Computed values

Formula; Space group; Case; Functional; Largest shift of a host atom [Å]
NaRaIrH₆ (sodium radium iridium hydride); No. 216; Oᵢ⁰ defect, 36 atoms/cell; r²SCAN; 0.037
Ti₃Ni₄As₄ (titanium nickel arsenide); No. 121; Heᵢ⁰ defect, 33 atoms/cell; r²SCAN; 0.041
Zn₂CrAl₃O₈ (zinc chromium aluminum oxide); No. 166; Oᵢ⁰ defect, 28 atoms/cell; r²SCAN; 0.867
Al₃As₃InSb; No. 160; Asᵢ⁰ defect, 32 atoms/cell; r²SCAN; 1.429
PbCo2F6; P-31m; neutral O interstitial, 27-atom cell; r²SCAN; 3.365
CGeRu₂Y; No. 63; Cᵢ⁰ defect, 30 atoms/cell; r²SCAN; 0.252
Al₂B₃InN₆; No. 8; Bᵢ⁰ defect, 36 atoms/cell; r²SCAN; 1.148
Cl₆InSb; No. 149; Clᵢ⁰ defect, 24 atoms/cell; r²SCAN+D3(BJ); 1.367